Computed values

When the Al(Ge)–P(Ge) complex in alpha-quartz germania (P3121) (charge 0, C1 symmetry, local vibrational mode: the 2nd highest of 12, mainly a stretch of O-P) is calculated with r2SCAN (remark: its lab check passed, but had no case like this), the ω_harm is 1065 cm-1 and the harmonic wavenumber after ¹⁶O → ¹⁸O isotopic substitution of one oxygen atom 1.55 Å from the defect's phosphorus is 1021 cm-1.